Within HSE06, the Lu-In pair (LuHf–InHf) in monoclinic HfO<sub>2</sub> (P2<sub>1</sub>/c) (charge -1, spin 1/2, about C1 symmetry, nucleus: O with 2 Hf at 2.01 to 2.13 Å and 1 In at 2.11 Å, 2.85 Å from the atom with the most spin) (remark: this charge is never the stable one) is found to have an isotropic ¹⁷O hyperfine constant A<sub>iso</sub> of -6.32 MHz, an anisotropic ¹⁷O hyperfine coupling constant b (A∥ = a + 2b) of -5.52 MHz, a ¹⁷O quadrupolar coupling constant C<sub>Q</sub> of -2.36 MHz, a nuclear quadrupole coupling asymmetry η of 0.74, a N↑ − N↓ in the atom's Voronoi cell of 0.030 electrons and a s contribution to the site's PAW-sphere spin magnetisation of 0.001 electrons. an N vacancy with added S near the interface of SiO2 on the polar faces of GaN (1.3 Å into the GaN from interface 1, the Ga face, (0001), of GaN against SiO2) was studied in HSE06 (remark: one site in one model; shallow levels aren't counted; the defect moves or rebonds away from this site), where its q(E<sub>F</sub> = E<sub>VBM</sub>), GaN equals 1 e and its q(E<sub>F</sub> = E<sub>CBM</sub>), GaN equals -1 e. Within LAK on r²SCAN geometries, an O atom (bonded to 1 In, 1 Ga and 1 Zn; 2.72 Å from the defect) at an O vacancy (charge 0; the missing O was bonded to 1 In, 2 Ga and 1 Zn; nearest metals In at 1.6 Å, Ga at 1.6 Å, Ga at 2.7 Å, Zn at 3.1 Å and Ga at 3.2 Å) in amorphous In-Ga-Zn oxide (In:Ga:Zn = 3:2:1) (remark: such values missed their lab check; a learned potential made the glass; the structure isn't a minimum in HSE06) is found to have a ¹⁷O quadrupole coupling constant (C_Q) of 5.34 MHz. A Ga atom (bonded to 5 O at 1.88 to 2.00 Å) in Ga<sub>2</sub>O<sub>3</sub> in the amorphous phase (quenched structure 6, no defects) was studied in HSE06 on r²SCAN geometries (remark: such values missed their lab check; a learned potential made the glass), where its ⁷¹Ga quadrupolar coupling constant C_Q equals 7.7 MHz. A surface W atom (bonded to H and 10 W; level with the adsorbate-free surface's top heavy atom; one of 4 alike) beside the adsorbed product of the step SiH3* → SiH2* + H* (earlier: SiH4 dissociates at its bond to H) on clean W(110) (adsorption density 0.88 nm⁻²) was studied in PBEsol ΔSCF on r²SCAN+rVV10 geometries (remark: its lab check passed, but had no case like this; the product may have lower forms), where its binding energy of the W 4f7/2 photoemission line (zero at the Fermi level, calibrated using one measured line) equals 31.17 eV and its tungsten 4f7/2 core-electron binding energy shift (ΔCEBE) from the same level in the substrate equals -0.22 eV. Within HSE06, oxygen interstitial close to the amorphous ZrO<sub>2</sub>/amorphous SiO<sub>2</sub> interface (host a-ZrO<sub>2</sub>, depth from interface 1: 0.6 Å, bonded neighbors: 2 O at q = +2, 2 Si and 1 Zr at q = -2) (remark: one site in one model; includes a wider rearrangement of the stack; the defect moves or rebonds away from this site; not converged with the cell's size; an unsure charge correction; its depth differs with its charge; this method missed its lab check; includes rebonding) is found to have a configuration-coordinate difference ΔQ between the +1 and -2 charge states of 31.5 amu^½ Å. Within HSE06-D3(BJ)//r²SCAN+rVV10, the etch step (*Si)2(*SiH)SiH + OH(g) → (*Si)2(*SiH)Si• + H2O(g) (OH• taking H) on (2×1) Si(100) with one hydrogen atom chemisorbed on each atom of the surface dimers (in-plane cell area of 1.18 nm²) (remark: not checked against measurements) is found to have an overall reaction energy (isolated reactants to isolated products) of -1.82 eV, a reaction energy from separated reactants to adsorbed products of -2.05 eV and an E<sub>des</sub> of the gaseous product of 0.24 eV. Within HSE06, a Zr atom (bonded to 5 O at 1.94 to 2.25 Å and 1 Si at 2.88 Å; 2.0 Å from the defect's centre; 1.2 Å into the amorphous Hf0.5Zr0.5O2 from the interface) at an O vacancy (charge 0; 0.3 Å into the amorphous Hf0.5Zr0.5O2 from the interface) in a stack of amorphous Hf0.5Zr0.5O2 on amorphous SiO2 (remark: one small model of the interface) is found to have a ground-state Zr partial charge from intrinsic atomic orbitals of 1.47 e. Within harmonic transition-state theory on rev-vdW-DF2, the reaction Ta(HN(CH3)2)(N(CH3)2)3N* → Ta(N(CH3)2)3N* + HN(CH3)2* on N-terminated ε-TaN(10-11) (remark: this method missed its lab check on barriers) is found to have a log10 of the forward rate constant in s⁻¹ at 200 °C of 11.8, a log10 of the forward rate constant in s⁻¹ at 300 °C of 12.2, a log10 of the forward rate constant in s⁻¹ at 400 °C of 12.4 and a log10 of the site-normalized backward rate constant in s⁻¹ at unit coverages, 300 °C of -5.3. A Pb dopant on a Zn site (PbZn) in ordered Mg<sub>0.5</sub>Zn<sub>0.5</sub>O (Pmc2<sub>1</sub>) (atomically ordered alloy, each species in equilibrium with its pure elemental phase) was studied in r²SCAN with HSE06 band edges (remark: not checked against measurements), where its formation energy (E<sub>F</sub> = E<sub>g</sub>/2) equals 2.17 eV and its most stable charge state with the Fermi level at midgap equals 1 e. ZnO (space group P63mc) with 1.39% Ti occupancy of the Zn sites (5.9×10²⁰ Ti atoms per cm³) (neutral dopants in a periodic supercell, undoped r2SCAN lattice parameters, without SOC) was studied in r2SCAN (remark: the same calculation in HSE06 missed its lab check), where its calculated doping-induced band gap change between the host-like band edges equals -0.009 eV. the saddle point for F migration into the Ir(111) surface (the most weakly bound atom of an adsorbed layer of 10.3 F atoms/nm² (6 per cell), with the others left on the surface, between its most stable site on the surface and that 2.15 to 4.3 Å deep) was studied in rev-vdW-DF2 (remark: the saddle leads to a state with a displaced host atom), where its F z-coordinate relative to the top atoms of the clean slab (positive towards vacuum) equals -3.30 Å, its nearest F–Ir separation equals 2.02 Å and its distance from F to its nearest F neighbor in the adlayer equals 5.81 Å. Mg impurity in RhSi (Pnma) (rich limits from the elemental reference phases or the onset of spontaneous vacancy formation, neglecting secondary compound phases) was studied in RPBE on r²SCAN geometries (remark: the same calculation in r2SCAN missed its lab check), where its equilibrium activation energy for diffusion by the Si vacancy mechanism, relative to its most stable site (Rh-rich limit) equals 1.93 eV and its Q (V_Si mechanism, equilibrium, Si-rich, from the most stable site) equals 4.52 eV. The reaction O-H* + Co(acac)3 → O-Co(acac)2* + Hacac (first ligand exchange) on OH-terminated α-cristobalite SiO<sub>2</sub>(101), 4.9 single SiOH/nm² (surface supercell of 1.63 nm²) was studied in HSE06-D3(BJ)//r²SCAN+rVV10 (remark: not checked against measurements; a structure isn't fully relaxed), where its reaction energy ΔE, separated reactants → separated products, at the most favorable site found equals -0.18 eV. Within rev-vdW-DF2//r²SCAN+rVV10, the ligand transfer F* + SiCl2(CH3)2 → Cl* + SiFCl(CH3)2, which hands Cl to the added Zn atom (originally bonded to 5 F) on ZnF2(110) with one added ZnF2 unit (1.65 nm² cell) (remark: not checked against measurements) is found to have an E<sub>ads</sub> before reaction (negative = bound) of -0.94 eV, a reaction energy from the separated reactants to the adsorbed products, before desorption of -1.66 eV and an energy of reaction from isolated reactants to desorbed products, with the surface in its most stable structure found of -0.86 eV. V_O in amorphous In-Ga-Mg-O (In:Ga:Mg = 1:1:1 at. ratio) was studied in HSE06 (remark: a learned potential made the glass; not checked against measurements), where its σ over sites of the lowest single-hop barrier for vacancy migration, charge +2 equals 0.32 eV.